Calculated properties

the reaction SiH4* → SiH3* + H* on Co/Si-terminated CoSi(100) precovered with 3.2 Me-amd per nm², 1.56 nm² cell, Me-amd: N,N'-dimethylacetamidinate by harmonic transition-state theory on rev-vdW-DF2 (remark: this method missed its lab check on clean surfaces' barriers; it may split as it lands; the layer has a lower arrangement that the search missed) -> lg(k_fwd/s⁻¹) at 200 °C 10.3, lg(k_fwd/s⁻¹) at 300 °C 10.8, lg(k_fwd/s⁻¹) at 400 °C 11.2
alpha-GaN, complex formed by calcium on the gallium site and iron on the gallium site, charge 0, spin 2, about Cs symmetry, nucleus: Fe with 4 N at 1.82 to 1.95 Å, part of the defect and with the most spin by HSE06 hybrid DFT -> spin density integrated over the atom's Voronoi cell 3.691 electrons, integrated s spin density inside the atomic PAW sphere 0.019 electrons, p-orbital spin population in the atom's PAW sphere 0.077 electrons, Nd↑ − Nd↓ in the atom's PAW sphere 3.517 electrons
fully H-covered Si(111) (one terminal H per top Si), C atom (in C5H3F6O2; bonded to 3 F and C; one of 2 alike) of reacted hexafluoroacetylacetone (enol) (turned into C5H3F6O2 (with H from the slab, on Si)), coverage 0.87 per nm² by PBEsol ΔSCF on r2SCAN+rVV10 geometries (remark: not checked against measurements; other products may be lower; less sure, as electrons probably drifted into a level that the hole pulls down) -> C 1s BE shift relative to the free Hhfac molecule (C bonded to 3 F and C), 2-atom average -1.88 eV
single Mo atom adsorbed on Cu(111) with 1/4 of the top-layer Cu atoms replaced by Mo by r2SCAN+rVV10 (remark: this method missed its lab check on metal adatoms; functionals disagree on its spin; the added element's arrangement is assumed) -> energy of adsorption from the free atom (negative for stable adsorption) -3.926 eV
bimolecular gas-phase exchange GeH2Cl2 + BH3 → GeH3Cl + BH2Cl by transition-state theory with Eckart tunneling on ωB97M-V//ωB97X-D3(BJ) (remark: not checked against measurements) -> log10 of the per-collision reaction probability at 100 °C in the high-pressure limit -9.4, log10 of the per-collision reaction probability at 200 °C in the high-pressure limit -8.3, log10 of the per-collision reaction probability at 300 °C in the high-pressure limit -7.6, log10 of the per-collision reaction probability at 400 °C in the high-pressure limit -7.0
Mo(110)-(2×1) with 0.5 ML of O in threefold hollow sites, C atom (bonded to H, 2 C and Hf; one of 10 alike) of intact adsorbed HfCp2Cl2, coverage 0.89 per nm² by r2SCAN on r2SCAN+rVV10 geometries (remark: the hole is probably overscreened in this small cell) -> final-state partial charge on C from Bader analysis, including the charge of the core hole -1.30 e, gain in QTAIM electron population of the adsorbate due to the core hole (exaggerates the charge transfer) 0.61
CHOH adsorbed on Rh(100) by RPBE//rev-vdW-DF2 (remark: the same calculation in rev-vdW-DF2 missed its lab check) -> formation energy (gas-phase references: CH4, H2O, H2) 1.64 eV
bare Ru(0001), band of the antisymmetric Ru-O stretch of O bonded to three Ru (2 modes per cell) at the reacting site after the step OMe* → O* + CH3* (earlier: OMe is adsorbed alone), 1.0 nm² cell by r2SCAN+rVV10 (remark: not checked against measurements; the product may have lower forms) -> IR band intensity per simulation cell (electric field along the surface normal) 0.0 km/mol
clean Ge(001)-2×1, band of the bend of SiH bonded to two Cl and Ge (the higher in wavenumber of 2 such; one mode per cell) at the reacting site after the step SiH2Cl2(g) → SiHCl2* + H* (at the two atoms of one dimer (bare Ge and bare Ge)), 2.6 nm² cell by DFT (PBEsol) (remark: not checked against measurements; the product may have lower forms) -> IR band intensity per simulation cell (electric field along the surface normal) 0.0 km/mol
amorphous gallium zinc oxide with an atomic Ga:Zn ratio of 2:1, O atom (bonded to 3 Ga; to 2 Ga and 1 Zn without the defect; 2.40 Å from the defect) at an O vacancy (charge +2; the missing O was bonded to 2 Ga and 1 Zn; nearest metals Ga at 1.9 Å, Ga at 2.0 Å, Zn at 2.0 Å, Zn at 3.2 Å and Ga at 3.3 Å) by HSE06 on r2SCAN geometries (remark: such values missed their lab check; a learned potential made the glass; includes a lasting rearrangement of the glass) -> ¹⁷O quadrupole coupling C_Q (eQV_zz/h) 4.48 MHz
amorphous gallium zinc oxide with an atomic Ga:Zn ratio of 1:5, O atom (bonded to 1 Ga and 3 Zn; 3.15 Å from the defect) at an O vacancy (charge 0; the missing O was bonded to 4 Zn; nearest metals Zn at 1.6 Å, Zn at 1.7 Å, Zn at 1.9 Å, Zn at 2.4 Å and Zn at 3.1 Å) by r2SCAN meta-GGA (remark: such values missed their lab check; a learned potential made the glass; the sign means little, as η is near 1) -> ¹⁷O quadrupole coupling C_Q (eQV_zz/h) -2.43 MHz, quadrupolar asymmetry parameter ηQ 0.91
amorphous phase of In-Ga-Zn-O with 1:4:1 cation stoichiometry, O atom (bonded to 1 Ga and 2 Zn at 1.79 to 1.95 Å), defect-free, quenched sample 7 by HSE06 on r2SCAN geometries (remark: such values missed their lab check; a learned potential made the glass) -> ¹⁷O quadrupole coupling C_Q (eQV_zz/h) 3.70 MHz
an antiparallel bilayer of CdI2-type CaBr2 sliding from AbC AcB to AbC BaC stacking, sites lettered from the bottom, anions in capitals by optB86b-vdW (remark: not checked against measurements) -> in-plane lattice constant held at the single-layer value 4.204 angstrom, change in electrostatic potential difference across the slab (vacuum above minus vacuum below) 68.3 mV, switchable out-of-plane polarization P_2D (half the absolute change in dipole per area) 0.302 pC/m, 2D elastic stiffness constant C11 of the monolayer 23.2 N/m, 2D elastic stiffness constant C12 of the monolayer 4.5 N/m
Si dangling bond (backed by three Si) with B in place of the Si near the interface of SiO2 on Si0.75Ge0.25(001) strained to Si, 0.8 Å into the Si0.75Ge0.25 from interface 2 by r2SCAN meta-GGA (remark: one site in one model; the same calculation in HSE06 missed its lab check) -> 0/-1 CTL relative to the Si0.75Ge0.25 VBM 0.30 eV
bare amorphous Al2O3, O atom (bonded to C) of intact adsorbed CO, coverage 0.90 per nm² by r2SCAN on r2SCAN+rVV10 geometries (remark: one small patch, and a learned potential made the glass) -> ground-state q_Bader(O) -1.10 e
amorphous phase of In-Ga-Zn-O with 2:3:1 cation stoichiometry, O atom (bonded to 2 In and 2 Ga; 2.64 Å from the defect) at an O vacancy (charge +2; the missing O was bonded to 4 In; nearest metals In at 2.0 Å, In at 2.3 Å, In at 2.3 Å, In at 2.4 Å and Ga at 3.8 Å) by r2SCAN meta-GGA (remark: such values missed their lab check; a learned potential made the glass; includes a lasting rearrangement of the glass) -> ¹⁷O quadrupole coupling C_Q (eQV_zz/h) 3.38 MHz, quadrupolar asymmetry parameter ηQ 0.86
monoclinic HfO2 (space group P2_1/c), complex formed by aluminum on the hafnium site and tungsten on the hafnium site, charge +1, atom: W with 7 O at 1.88 to 2.28 Å, part of the defect by PBEsol ΔSCF on r2SCAN geometries (remark: such values missed their lab check, which had only other elements) -> W 4f BE shift referenced to the tungsten-on-hafnium defect with charge +2 -0.42 eV
solid Cd(C6H12N2)(Me)2 (C6H12N2 has SMILES C1CN2CCN1CC2), molecular crystal, space group Pnma, 4 formula units per primitive cell by rev-vdW-DF2 (remark: this method missed its lab check on differences between like compounds; probably too high, as the crystal has no thermal expansion or disorder; a very soft mode may overstate the entropy and pressure) -> ΔS_sub(298 K, 1 bar) 207 J/(mol K)
wurtzite AlN (space group P63mc), B on Al's site next to interstitial N, charge +1, spin 1, about Cs symmetry, nucleus: B with 4 N at 1.61 to 1.63 Å, part of the defect, 1.62 Å from the atom with the most spin by r2SCAN on HSE06 geometries (remark: the ground state is unsure) -> ¹¹B quadrupolar coupling constant CQ 1.15 MHz, spin density integrated over the atom's Voronoi cell 0.051 electrons
4H-SiC, complex formed by nitrogen on the carbon site and oxygen on the carbon site, on the hexagonal site of C and the hexagonal site of C, net spin 1 μB at charge +2 and 0 μB at charge +1, in a metastable form at charge +1 by r2SCAN meta-GGA (remark: the pair isn't bound at some charges; from an extrapolated curve; such barriers missed their lab check, and real ones can be far lower) -> hole capture barrier Eb (classical, CCD, initial charge state q = +1) 0.02 eV
a-HfO2-coated WSe2 monolayer, O atom (bonded to 3 Hf at 1.99 to 2.18 Å; 3.2 Å from the defect's centre; 6.3 Å into the amorphous HfO2 from the other interface) at an O vacancy (charge +2; 6.4 Å into the amorphous HfO2 from the interface) in a stack by HSE06 on HSE06+D3(BJ) geometries (remark: one small model of the interface; includes a wider rearrangement of the stack; an unsure alignment; atoms move off their sites; the defect has rebonded away from its first site) -> IAO-derived net atomic charge q(O) in the ground state -0.74 e
amorphous indium zinc oxide with an atomic In:Zn ratio of 2:1, O atom (bonded to 3 In and 1 Zn at 2.05 to 2.18 Å), defect-free, quenched sample 8 by r2SCAN meta-GGA (remark: such values missed their lab check; a learned potential made the glass) -> ¹⁷O quadrupole coupling C_Q (eQV_zz/h) -1.13 MHz, quadrupolar asymmetry parameter ηQ 0.71
Al,Ta co-doped antipolar orthorhombic Pbca HfO2 with 6.25% Al and 6.25% Ta on the cation sites, clamped to the polar phase's (001) plane at 0% biaxial strain, in its own lowest orientation, one quasi-random Hf28Al2Ta2O64 cell by r2SCAN+rVV10 -> mean Al charge state from Bader partitioning, positive for electron loss 2.60 e, mean Hf charge state from Bader partitioning, positive for electron loss 2.73 e, mean Ta charge state from Bader partitioning, positive for electron loss 3.04 e, mean O charge state from Bader partitioning, positive for electron loss -1.37 e
amorphous SrTiO3 network, reaction Sr-O + NH3 → Sr-NH2 + H-O of one molecule with one Sr-O bond, at one 2.5 Å bond picked as typical, with the attacked Sr bonded to 8 O, and the leaving O to 1 Ti and 4 Sr at angles of 87°, 95°, 104° and 105° to the bond, with the molecule beside it, before it reacts by r2SCAN+rVV10 (remark: a learned potential made the glass; other bonds change too) -> separation between the Sr under attack and the departing O 2.50 angstrom, r(Sr_attacked–N_molecule) 5.50 angstrom, distance between the N of the molecule and the transferred H 1.03 angstrom, r(leaving O···transferred H) 4.86 angstrom
a single Cr adatom at a B step (with a triangular microfacet) of Pt(111) by DFT (PBEsol) (remark: the same calculation in r2SCAN+rVV10 missed its lab check on metal adatoms) -> E_ads(step foot) relative to the gas-phase atom (negative = exothermic) -4.593 eV
SiH(CH3)3* → SiH(CH3)2* + CH3* on Ir(111) precovered with 11.6 F atoms/nm², 1.03 nm² cell by harmonic transition-state theory on RPBE//rev-vdW-DF2 (remark: an adsorbed state may be short-lived; only an estimate, as no saddle converged; may be too fast, as any rise to the separated fragments isn't counted) -> lg(k_fwd/s⁻¹) at 200 °C -2.9, lg(k_fwd/s⁻¹) at 300 °C -0.5, lg(k_fwd/s⁻¹) at 400 °C 1.2
alpha-quartz GeO2 (space group P3121), Hf on Ge's site, charge 0, atom: O with 1 Ge at 1.73 Å and 1 Hf at 1.94 Å, 1.9 Å from the defect by r2SCAN meta-GGA -> O Bader charge q (ground state) -1.25 e, defect-induced change in the Bader charge on oxygen 0.01 e
amorphous phase of In-Ga-Zn-O with 1:3:6 cation stoichiometry, O atom (neighbours Ga at 1.83 Å (which has 4 O), Zn at 1.98 Å (4 O), Zn at 2.02 Å (4 O), Zn at 2.27 Å (4 O); 2.4 Å from the defect) at interstitial H (charge -1; as H on metal; nearest metals Zn at 1.7 Å, Zn at 1.8 Å, Zn at 1.9 Å, Zn at 2.4 Å and Ga at 3.1 Å) by r2SCAN ΔSCF (remark: not checked against measurements; a learned potential made the glass; usually not the lowest form at this charge; includes a lasting rearrangement of the glass; without the cell's charged background, about 0.2 eV higher per unit of positive charge) -> XPS chemical shift ΔEb of the O 1s level relative to its mean in the defect-free film -0.14 eV
bare (110)-oriented tantalum surface, C atom (in CH3; bonded to 3 H, and to 3 Ta of the surface) of the adsorbed product of the step GaMe3 → GaMe2* + Me*, coverage 0.81 per nm² by r2SCAN ΔSCF on r2SCAN+rVV10 geometries (remark: its lab check passed, but had no case like this; the product may have lower forms) -> EB(C 1s) (EF = 0, calibrated to one experimental line) 284.22 eV
bimolecular gas-phase exchange GeH2Cl2 + SiH4 → GeH3Cl + SiH3Cl by transition-state theory with Eckart tunneling on PW6B95-D3(BJ)//ωB97X-D3(BJ) (remark: not checked against measurements) -> base-10 logarithm of the limiting high-pressure rate constant k∞ in cm³ molecule⁻¹ s⁻¹ at 100 °C -34.4, base-10 logarithm of the limiting high-pressure rate constant k∞ in cm³ molecule⁻¹ s⁻¹ at 200 °C -29.8, base-10 logarithm of the limiting high-pressure rate constant k∞ in cm³ molecule⁻¹ s⁻¹ at 300 °C -26.8, base-10 logarithm of the limiting high-pressure rate constant k∞ in cm³ molecule⁻¹ s⁻¹ at 400 °C -24.6
saddle point of the gas-phase HfCl4 + (CH3)3CNH2 → Hf((CH3)3CNH)Cl3 + HCl protolysis step, singlet path by ωB97X-D3(BJ) -> breaking Hf–Cl bond length 3.42 angstrom, Mayer bond index of the breaking Hf···Cl bond 0.16, breaking H–N bond length 1.94 angstrom, Mayer bond index of the breaking H···N bond 0.06, d(Hf–N) of the forming bond 2.03 angstrom, Hf–N Mayer bond order (forming bond) 1.05
Al migration along the N-terminated Rh(111)/TiN(111) coincidence interface, matched at 16:13 surface cells, rotated by 13.9°, TiN strained by -0.4% and -0.4% by r2SCAN meta-GGA (remark: this method missed its lab check; an idealized interface) -> E(substitutional Al) − E(most stable Al state there) 0.00 eV, excess energy of the Al_Rh–V_Rh defect complex over the most favorable Al state there 0.42 eV